First-principles data

the 180° domain wall on (10-10) in wurtzite Al0.583Lu0.417N, the zigzag inversion boundary IDB*, one random arrangement of 216 sites
functional: r2SCAN on r2SCAN+rVV10 geometries
remark: not checked against measurements
wall energy: 162 mJ/m²
mean DW migration barrier, planar wall, per step: 283 mJ/m²

180° DW on (010) in o-ZrO2 (Pca21), 0% a-axis and -1.5% b-axis strain transverse to the polar axis, tetragonal pattern maintained, polar layers in registry
functional: HSE06 on r2SCAN+rVV10 geometries
remark: not checked against measurements
wall energy: 317 mJ/m²
barrier to translate the whole wall by one step with each O remaining in its original cation tetrahedron: 14.9 mJ/m²

180° DW on (100) in o-HfO2 (Pca21), -3% a-axis and 0% b-axis strain transverse to the polar axis, tetragonal pattern maintained, polar layers half a cell out of registry
functional: LDA on r2SCAN+rVV10 geometries
remark: not checked against measurements; the cell's two walls differ
wall energy: 497.8 mJ/m²
barrier to translate the whole wall by one step with each O remaining in its original cation tetrahedron: 31.8 mJ/m²

w-CuI with a 180° domain wall on (21-30), IDB*-type boundary kinked every 2½ cells, advancing by displacement of its kinks, biaxially strained by -3% in the plane normal to the polar axis
functional: r2SCAN+rVV10
remark: not checked against measurements; a lower form on the path isn't counted
wall energy: -28.9 mJ/m²

180° DW on (010) in o-Hf0.250Zr0.750O2 (Pca21), tetragonal mode changing sign across the wall, no offset between polar layers, locally Pbca, one random occupation of a 168-site cell
functional: HSE06 on r2SCAN+rVV10 geometries
remark: not checked against measurements
wall energy: 3 mJ/m²
mean barrier for the wall to move one step, held flat (with oxygen crossing the cation plane): 256 mJ/m²

the 180° domain wall on (10-10) in wurtzite Zn0.583Mg0.417O, the zigzag inversion boundary IDB*, one random arrangement of 216 sites
functional: PBEsol on r2SCAN+rVV10 geometries
remark: not checked against measurements
wall energy: 150 mJ/m²
mean DW migration barrier, planar wall, per step: 198 mJ/m²

the 180° domain wall on (11-20) in wurtzite BN, the armchair inversion boundary, at -2% biaxial strain across the polar axis
functional: HSE06 on r2SCAN+rVV10 geometries
remark: not checked against measurements
wall energy: 1036.9 mJ/m²
domain-wall migration barrier per unit area: 1055.9 mJ/m²

the 180° domain wall on (10-10) in wurtzite Al0.574Mg0.213Zr0.213N, the zigzag inversion boundary IDB*, one random arrangement of 216 sites
functional: PBEsol on r2SCAN+rVV10 geometries
remark: not checked against measurements
wall energy: 163 mJ/m²

180° DW on (010) in o-Hf0.125Zr0.875O2 (Pca21), tetragonal mode changing sign across the wall, no offset between polar layers, locally Pbca, one random occupation of a 168-site cell
functional: r2SCAN on r2SCAN+rVV10 geometries
remark: not checked against measurements
wall energy: -11 mJ/m²
mean barrier for the wall to move one step, held flat (with oxygen staying in its cation tetrahedron): 520 mJ/m²

the 180° domain wall on (10-10) in wurtzite Al0.583Ga0.417N, the zigzag inversion boundary IDB*, one random arrangement of 216 sites
functional: LDA on r2SCAN+rVV10 geometries
remark: not checked against measurements
wall energy: 304 mJ/m²
mean DW migration barrier, planar wall, per step: 552 mJ/m²

the 180° domain wall on (31-40) in wurtzite ZnO, an IDB* with a kink every 3½ cells, whose step moves those kinks, at +4% biaxial strain across the polar axis
functional: r2SCAN+rVV10
remark: not checked against measurements
wall energy: 143.5 mJ/m²
domain-wall migration barrier per unit area: 31.2 mJ/m²
electric field that suppresses the barrier to collective motion of the entire domain wall at 0 K: 8.9 MV/cm
polarization change across the domain wall: 133.6 μC cm⁻²

w-Al0.167Sc0.417Ga0.417N with a 180° domain wall on (10-10), inversion boundary IDB* with zigzag structure, one sample of random alloy disorder on 216 sites
functional: HSE06 on r2SCAN+rVV10 geometries
remark: not checked against measurements
wall energy: 174 mJ/m²
mean DW migration barrier, planar wall, per step: 276 mJ/m²

w-CdS with a 180° domain wall on (10-10), IDB* model of the zigzag inversion domain boundary, ε11 = ε22 = -3% (3 = polar axis)
functional: HSE06 on r2SCAN+rVV10 geometries
remark: not checked against measurements
wall energy: 114.8 mJ/m²
domain-wall migration barrier per unit area: 229.8 mJ/m²

the 180° domain wall on (21-30) in wurtzite CdSe, an IDB* with a kink every 2½ cells, whose step moves those kinks
functional: DFT-r2SCAN
remark: not checked against measurements
wall energy: 107.1 mJ/m²
domain-wall migration barrier per unit area: 59.8 mJ/m²
polarization change across the domain wall: 96.8 μC cm⁻²

w-MgS with a 180° domain wall on (10-10), IDB* model of the zigzag inversion domain boundary, ε11 = ε22 = +3% (3 = polar axis)
functional: r2SCAN+rVV10
remark: not checked against measurements
wall energy: 67.1 mJ/m²
domain-wall migration barrier per unit area: 120.4 mJ/m²
electric field that suppresses the barrier to collective motion of the entire domain wall at 0 K: 14 MV/cm
polarization change across the domain wall: 94.7 μC cm⁻²

w-SiC with a 180° domain wall on (31-40), IDB*-type boundary kinked every 3½ cells, advancing by displacement of its kinks, biaxially strained by +4% in the plane normal to the polar axis
functional: r2SCAN+rVV10
remark: not checked against measurements
wall energy: 430.2 mJ/m²
domain-wall migration barrier per unit area: 239.6 mJ/m²
electric field that suppresses the barrier to collective motion of the entire domain wall at 0 K: 33 MV/cm
polarization change across the domain wall: 353.5 μC cm⁻²